First-principles data

monoclinic La$_{8}$Zn$_{2}$Si (#12)
functional: r2SCAN
absorption cross section per particle volume (C$_{abs}$/V) for a small sphere immersed in water, 400 to 700 nm: 16 μm²/μm³
absorption cross section per particle volume (C$_{abs}$/V) for a small sphere immersed in water, 700 to 1350 nm: 3.7 μm²/μm³

triclinic C$_{12}$H$_{20}$N$_{12}$Na$_{2}$NiO$_{18}$ (#2)
functional: r2SCAN+rVV10
modulus of rigidity (G): 13.5 GPa
E: 35.8 GPa
transverse contraction ratio: 0.33
D$_{calc}$: 2.07 g/cm³
bulk modulus: 27.8 GPa
Ranganathan–Ostoja-Starzewski anisotropy index: 7.7

monoclinic Rb$_{2}$HgZn$_{2}$Se$_{4}$ (#12)
functional: r2SCAN+rVV10 shifted to the HSE06 gap
refractive index at 589 nm in a direction 48° from the a axis: 2.44
principal index of refraction at λ = 589 nm with vibration direction 29° from c: 2.65
RI at 589 nm (along b): 2.70

tetragonal Mg$_{3}$HfPd$_{4}$ (#139)
functional: r2SCAN
electric field gradient V$_{zz}$ at Hf: 0.97 ×10²¹ V/m²
electric field gradient asymmetry η at the hafnium nucleus: 0.00
absolute value of eQV_zz/h at the hafnium nucleus: 79.4 MHz
maximum hafnium nuclear quadrupole resonance (NQR) frequency: 17.0 MHz
electric field gradient V$_{zz}$ at Pd: 3.55 ×10²¹ V/m²
electric field gradient asymmetry η at the palladium nucleus: 0.36

Pd3AuO6 (Cmmm)
functional: r2SCAN
elastic constant C$_{44}$: 27.2 GPa
elastic constant C$_{55}$: 43.9 GPa
elastic constant C$_{66}$: 69.5 GPa

Ca2Au3Ga5 (Ibam)
functional: r2SCAN
N(E$_{F}$): 0.38 per eV per atom

triclinic Zr$_{15}$N$_{16}$ (#2)
functional: r2SCAN
remark: metallic, and in good metals electrons carry most of the heat
bulk modulus divided by modulus of rigidity: 1.58
P-wave velocity V$_{P}$: 8.12 km s⁻¹
S-wave velocity V$_{S}$: 4.75 km s⁻¹
average speed of sound: 5.27 km s⁻¹
characteristic Debye temperature Θ: 679 K
glass limit of κ$_{lat}$: 1.8 W/(m·K)

trigonal FrAgGeF$_{6}$ (#149)
functional: r2SCAN
r2SCAN-calculated gap in the absence of spin-orbit effects: 3.49 eV

tetragonal Ti$_{5}$Ir$_{3}$ (#123)
functional: r2SCAN
ε$_{2}$^inter(0.5 eV): 63
ε$_{2}$^inter(0.75 eV): 45
ε$_{2}$^inter(1 eV): 39
ε$_{2}$^inter(1.25 eV): 41
ε$_{2}$^inter(1.5 eV): 28
ε$_{2}$^inter(2 eV): 30

PbCd4Te5 (Imm2)
functional: r2SCAN+rVV10
shortest Cd–Te bond length: 2.82 angstrom
shortest Pb–Te bond length: 3.08 angstrom

triclinic ZnCrSF$_{5}$ (#1)
functional: r2SCAN+U shifted to the HSE06 gap
theoretical onset–gap separation (E$_{onset}$ − E$_{gap}$): 0.11 eV
direct-transition absorption onset at α = 10 × 10⁴ cm⁻¹: 3.53 eV
direct absorption coefficient at 589 nm: 0.00 per μm
ideal solar cell efficiency η (thickness L = 0.5 μm, direct absorption): 2.8 %

tetragonal Sr$_{2}$Pt$_{4}$Ga$_{3}$Sn (#115)
functional: r2SCAN
L* (CIELAB colour): 84
a* coordinate in CIELAB color space: -2
CIE b*: 8
colour coordinate C* (CIELAB): 9

cubic NaAu$_{3}$Ge (#205)
functional: r2SCAN
N(E$_{F}$): 0.11 per eV per atom

trigonal Rb$_{3}$PaU$_{2}$O$_{9}$ (#164)
functional: HSE06
theoretical minimum vertical gap between the valence and conduction bands: 3.90 eV

monoclinic Ta$_{2}$Fe$_{3}$Pt$_{4}$ (#12)
functional: r2SCAN
μ_Ta: -0.30 μ_B

orthorhombic RhPdPtSn (#47)
functional: r2SCAN
elastic constant C$_{44}$: 82.9 GPa
elastic constant C$_{55}$: 79.6 GPa
elastic constant C$_{66}$: 85.4 GPa